DFT results

- beta-CuCl(11-20), 3.7 Å thick: GGA-PBEsol mean nearest-neighbor separation 2.202 Å, z_max − z_min of the slab's atomic positions 2.166 Å, closest atom–atom distance 2.202 Å
- NaK2Cl3(11-20) (space group P-3m1), 8.6 Å thick: GGA-PBE mean nearest-neighbor separation 2.914 Å, z_max − z_min of the slab's atomic positions 6.811 Å, closest atom–atom distance 2.705 Å
- Cu2S, slab model of the (001) surface, t ≈ 8 Å, outermost Cu atoms replaced with Au: GGA-PBEsol mean nearest-neighbor separation 2.253 Å, z_max − z_min of the atomic positions 6.974 Å, first-neighbor distance from a substitutional site to the film's host atoms 2.223 Å
- PdCoSi2(001) (space group P21), 4.7 Å thick: GGA-PBE mean nearest-neighbor separation 2.351 Å, z_max − z_min of the slab's atomic positions 2.999 Å, closest atom–atom distance 2.306 Å
- Janus PtSSe (space group P3m1), sheet, 2 layers: PBE+D3(BJ) mean nearest-neighbor separation 2.448 Å, z_max − z_min of the atomic positions 7.413 Å, mean layer spacing 4.859 Å
- C14 YOs2 (space group P63/mmc), (10-10) surface, 9.1 Å film: r²SCAN mean nearest-neighbor separation 2.659 Å, z_max − z_min of the slab's atomic positions 7.867 Å, closest atom–atom distance 2.440 Å
- AlGaSr(11-20) (space group P-6m2), 6.6 Å thick: GGA-PBEsol mean nearest-neighbor separation 2.810 Å, z_max − z_min of the slab's atomic positions 4.457 Å, closest atom–atom distance 2.505 Å
- RuCuBaAs2(100) (space group I-4m2), 8.3 Å thick: GGA-PBE mean nearest-neighbor separation 2.573 Å, z_max − z_min of the slab's atomic positions 6.800 Å, closest atom–atom distance 2.341 Å
- NbTiO4(100) (space group Cmmm), 6.7 Å thick: GGA-PBE mean nearest-neighbor separation 1.911 Å, z_max − z_min of the slab's atomic positions 6.264 Å, closest atom–atom distance 1.823 Å
- CsICl2(11-20) (space group R-3m), 15.0 Å thick: LDA mean nearest-neighbor separation 2.765 Å, z_max − z_min of the slab's atomic positions 12.27 Å, closest atom–atom distance 2.532 Å
- beta-MnO2(001), 4.3 Å thick: GGA-PBE (remark: not the ground state) mean nearest-neighbor separation 1.807 Å, z_max − z_min of the slab's atomic positions 2.932 Å, closest atom–atom distance 1.781 Å
- Pb2CdHg2Ni(11-20) (space group R-3m), 7.0 Å thick: GGA-PBEsol mean nearest-neighbor separation 2.677 Å, z_max − z_min of the slab's atomic positions 5.387 Å, closest atom–atom distance 2.577 Å
- MoW2GeSi5(010) (space group Cm), 4.6 Å thick: r²SCAN mean nearest-neighbor separation 2.532 Å, z_max − z_min of the slab's atomic positions 3.192 Å, closest atom–atom distance 2.450 Å
- Mo3W2Ta2(110) (space group C2/m), 8.7 Å thick: r²SCAN mean nearest-neighbor separation 2.644 Å, z_max − z_min of the slab's atomic positions 7.676 Å, closest atom–atom distance 2.581 Å
- Tl2Au(101) (space group I4/mcm), 6.8 Å thick: GGA-PBE mean nearest-neighbor separation 2.902 Å, z_max − z_min of the slab's atomic positions 5.399 Å, closest atom–atom distance 2.836 Å
- chalcopyrite In0.5Ga0.5P(110) (space group I-42d), 4.0 Å thick: GGA-PBEsol mean nearest-neighbor separation 2.344 Å, z_max − z_min of the slab's atomic positions 2.684 Å, closest atom–atom distance 2.287 Å
- ordered Ge0.5Si0.5O2(010) (space group Pc), 15.3 Å thick: GGA-PBEsol mean nearest-neighbor separation 1.645 Å, z_max − z_min of the slab's atomic positions 13.29 Å, closest atom–atom distance 1.537 Å
- Pb2OFCl(110) (space group Cmme), 5.3 Å thick: GGA-PBE mean nearest-neighbor separation 2.324 Å, z_max − z_min of the slab's atomic positions 3.240 Å, closest atom–atom distance 2.143 Å
- Sc3Al2N5 (space group C2/m), (100) surface, 4.4 Å film: GGA-PBEsol mean nearest-neighbor separation 1.950 Å, z_max − z_min of the slab's atomic positions 3.216 Å, closest atom–atom distance 1.830 Å
- Ruddlesden-Popper TiSr2O4(001), 6.3 Å thick: GGA-PBEsol mean nearest-neighbor separation 2.150 Å, z_max − z_min of the slab's atomic positions 3.933 Å, closest atom–atom distance 1.939 Å
- PaBr4 (space group I41/amd), (101) surface, 11.8 Å film: GGA-PBEsol mean nearest-neighbor separation 2.780 Å, closest atom–atom distance 2.654 Å
- MoSiO4(100) (space group Cmmm), 12.7 Å thick: GGA-PBEsol mean nearest-neighbor separation 1.816 Å, z_max − z_min of the slab's atomic positions 12.27 Å, closest atom–atom distance 1.665 Å
- rock-salt BaS(110), 8.9 Å thick: LDA mean nearest-neighbor separation 2.995 Å, z_max − z_min of the slab's atomic positions 6.468 Å, closest atom–atom distance 2.990 Å
- NiPtGe(010) (space group Pmmn), 11.0 Å thick: GGA-PBEsol mean nearest-neighbor separation 2.374 Å, z_max − z_min of the slab's atomic positions 9.498 Å, closest atom–atom distance 2.326 Å